Computed values

When Cd2ZnCuGe2O8 in Pm is calculated with DFT (LDA) (remark: doubtful: it includes the strain energy of another functional's geometry), the energy of mixing from CdZnGeO4 and CdCuGeO4 in the Pmc21 structure is 4.663 meV/atom.